Calculated properties

Within PET-OMat-S (machine-learned potential), a bismuth atom occupying a lead lattice site (site 1 of 2) in Pb3CdSe4 (space group R-3m, #166) (1-in-12 replacement) is found to have a ΔE_sub of 0.58 eV.

Ge substituting for Si (site 6 of 7) in SnSi5 (space group Fmm2) (1 in 30) was studied in optB88-vdW (remark: doubtful: it includes the strain energy of another functional's geometry), where its ΔE_sub equals 0.01 eV.

Within vdW-DF-cx, Ni substituting for Cu in MgCuAs (space group P4/nmm) (1 in 8) (remark: doubtful: it includes the strain energy of another functional's geometry) is found to have a ΔE_sub of -0.20 eV.

A sulfur atom occupying an arsenic lattice site (site 2 of 2) in In6P3As2Sb (space group P3m1, #156) (1-in-6 replacement) was studied in DFT (PBE) (remark: doubtful: it includes the strain energy of another functional's geometry), where its ΔE_sub equals -0.19 eV.

A silicon atom occupying an indium lattice site (4-fold site) in In2CS (space group P3m1, #156) (1 in every 18, with +1% equibiaxial strain parallel to (0001) in the ordered crystal's frame) was studied in WC (remark: doubtful: it includes the strain energy of another functional's geometry), where its ΔE_sub equals 0.61 eV.

Within DFT (PBEsol), an antimony atom occupying a silicon lattice site (9-fold site) in Ta5Si3 (space group Fmmm, #69) (1-in-12 replacement) is found to have a ΔE_sub of 3.23 eV.

A sulfur atom occupying a nitrogen lattice site (5-fold site) in Mg3VN3 (space group Cmcm, #63) (1-in-12 replacement) was studied in PET-OMat-S+D3(BJ) (machine-learned potential), where its ΔE_sub equals 1.00 eV.

Within MACE-MPA-0 (machine-learned potential), a tin atom occupying an arsenic lattice site (site 2 of 2) in NbMoAs2 (space group P-3m1, #164) (1-in-16 replacement) is found to have a ΔE_sub of 1.27 eV.

A tin atom occupying an indium lattice site (site 3 of 3) in ordered In0.75Ga0.25S (space group P3m1, #156) (1-in-12 replacement) was studied in MACE-MPA-0+D3(BJ) (machine-learned potential), where its ΔE_sub equals 0.39 eV.

A lead atom occupying a tin lattice site in A15 Nb3Sn (space group Pm-3n, #223) (1-in-8 replacement) was studied in r2SCAN+rVV10, where its ΔE_sub equals 1.01 eV.

A calcium atom occupying a barium lattice site in Ba2ZrRuO6 (space group P4/mmm, #123) (1-in-8 replacement) was studied in PET-OMat-S (machine-learned potential), where its ΔE_sub equals 0.42 eV.

Within SevenNet-l3i5 (machine-learned potential), a mercury atom occupying an aluminum lattice site (site 1 of 2) in InGaAlP3 (space group P3m1, #156) (1-in-6 replacement) is found to have a ΔE_sub of 1.77 eV.

An aluminum atom occupying a cobalt lattice site in Co3PdSi4 (space group R3, #146) (1-in-12 replacement) was studied in DFT (PBEsol), where its ΔE_sub equals 2.48 eV.

Within DFT (PBE), a cadmium atom occupying an aluminum lattice site in ScAlO3 (space group R3c, #161) (1-in-8 replacement) is found to have a ΔE_sub of 7.33 eV.

Within PET-OMAD-S (machine-learned potential), a selenium atom occupying a carbon lattice site (site 3 of 3) in Hf2CN (space group C2, #5) (1-in-9 replacement) is found to have a ΔE_sub of 2.66 eV.

Mg substituting for Ag in α′-Ag3In (space group Pm-3m) (1 in 24) was studied in PET-OMAD-S (machine-learned potential), where its ΔE_sub equals -0.44 eV.

Within vdW-DF-cx, an oxygen atom occupying a fluorine lattice site in KWN2F (space group Pmmm, #47) (1-in-6 replacement) (remark: doubtful: it includes the strain energy of another functional's geometry) is found to have a ΔE_sub of -0.90 eV.

A carbon atom occupying a nitrogen lattice site in WC-type NbN ((0001)-oriented, in-plane biaxial strain of +1.5%, 1 of 18 sites doped) was studied in DFT (PBE), where its ΔE_sub equals 1.51 eV.

A tin atom occupying an indium lattice site (site 2 of 2) in ordered Sc0.25Al0.25In0.5N (space group P2/m, #10) (1 in every 8, with -1% equibiaxial strain parallel to (001) in the ordered crystal's frame) was studied in DFT (PBEsol) (remark: doubtful: it includes the strain energy of another functional's geometry), where its ΔE_sub equals 0.81 eV.

P substituting for C in Al2CS (space group R3m) (under -2% of biaxial strain in the (0001) plane (on the ordered crystal's own axes), 1 in 7) was studied in PET-OMat-S (machine-learned potential), where its ΔE_sub equals -0.39 eV.

Within MACE-MPA-0 (machine-learned potential), a silver atom occupying a zinc lattice site in ordered Mg0.5Zn0.5O (space group P3m1, #156) (1-in-9 replacement) is found to have a ΔE_sub of 3.09 eV.

Within vdW-DF2, an antimony atom occupying a sulfur lattice site in HfSTe (space group P-6m2, #187) (1-in-8 replacement) (remark: doubtful: it includes the strain energy of another functional's geometry) is found to have a ΔE_sub of 2.08 eV.

Within PET-MAD-S 1.6 (machine-learned potential), Cd substituting for Ga in InGa3Sb4 (space group P-43m) (1 in 12) is found to have a ΔE_sub of 0.32 eV.

A mercury atom occupying a sodium lattice site in ilmenite NaBiO3 (1-in-6 replacement) was studied in DFT (PBE), where its ΔE_sub equals 2.64 eV.

An arsenic atom occupying a silicon lattice site in ordered Ge0.875Si0.125 (space group R3, #146) (1-in-4 replacement) was studied in DFT (PBE) (remark: doubtful: it includes the strain energy of another functional's geometry), where its ΔE_sub equals -0.13 eV.

N substituting for O (site 5 of 5) in Ag2Nb4O11 (space group R3c) (1 in 22) was studied in MACE-MPA-0+D3(BJ) (machine-learned potential), where its ΔE_sub equals 4.14 eV.

Within optB88-vdW, Bi substituting for Ge (next to 3 Ge and 1 Si) in Ge2Si3 (space group C2/m) (1 in 12) (remark: doubtful: it includes the strain energy of another functional's geometry) is found to have a ΔE_sub of 1.66 eV.

Sn substituting for In in Sc3InN4 (space group C2/m) (1 in 6) was studied in PET-OMAD-S (machine-learned potential), where its ΔE_sub equals 0.04 eV.

Within DFT (PBE), a potassium atom occupying a rubidium lattice site in B1 RbF (1-in-16 replacement) is found to have a ΔE_sub of -0.07 eV.

Cd substituting for Mg (site 1 of 7) in BaMg14Ga (space group Amm2) (1 in 28) was studied in SevenNet-l3i5 (machine-learned potential), where its ΔE_sub equals -0.20 eV.

Within PET-OMat-S+D3(BJ) (machine-learned potential), a niobium atom occupying a molybdenum lattice site (next to 4 S and 2 Se) in ordered MoSSe0.25Te0.75 (space group Cm, #8) (1-in-8 replacement) is found to have a ΔE_sub of -0.88 eV.

An aluminum atom occupying a silicon lattice site in NbSiC2 (space group R3m, #160) (1-in-7 replacement) was studied in DFT (PBE) (remark: doubtful: it includes the strain energy of another functional's geometry), where its ΔE_sub equals -0.37 eV.